We ran N12 on InCd$_{2}$LiTe$_{4}$ (No. 121) and found that its compression modulus is 31 GPa.